DFT results

## Co₄RuBe₂₀Al₄Si in R3m
r2SCAN with the gap of HSE06, with independent particles results
k (film, λ = 365 nm): 2.63
n_film(365 nm): 3.93

## Mn7RuO16 in Cmmm
r2SCAN+U, with independent particles results
k (film, λ = 365 nm): 1.80
n_film(365 nm): 3.01

## Lu₅In₅Te₈Se₂ in R3̄m
r2SCAN with the gap of HSE06, with independent particles results
k (film, λ = 365 nm): 2.26
n_film(365 nm): 4.14

## scandium iridium boride (ScIr₃B) in Pm3̄m
r2SCAN+rVV10, with independent particles results
k (film, λ = 365 nm): 2.94
n_film(365 nm): 3.65

## intermetallic Ru₃Pt₃Ga₁₀ in P4̄n2
r2SCAN, with independent particles results
k (film, λ = 365 nm): 2.69
n_film(365 nm): 3.43

## niobium vanadium oxide (Nb₂VO₄) in Pnnm
r2SCAN+U with the gap of HSE06, with independent particles results
k (film, λ = 365 nm): 1.14
n_film(365 nm): 3.51

## Sc₂CSe in R3̄m
r2SCAN, with independent particles results
k (film, λ = 365 nm): 1.42
n_film(365 nm): 2.95

## HgCdAs₂P₂ in C222₁
r2SCAN+rVV10 with the gap of HSE06, with independent particles results
k (film, λ = 365 nm): 2.41
n_film(365 nm): 3.72

## lithium silver antimonide (Li₂AgSb) in F4̄3m
r2SCAN with the gap of HSE06, with independent particles results
k (film, λ = 365 nm): 2.28
n_film(365 nm): 4.19

## nickel boride (NiB₁₂) in R3̄m
r2SCAN with the gap of HSE06, with independent particles results
k (film, λ = 365 nm): 1.07
n_film(365 nm): 3.16

## YTaIr2Sb2 in I-42d
r2SCAN with the gap of HSE06, with independent particles results
k (film, λ = 365 nm): 2.63
n_film(365 nm): 4.40

## W3Mn in Fm-3m
r2SCAN+rVV10, with independent particles results
k (film, λ = 365 nm): 3.00
n_film(365 nm): 3.19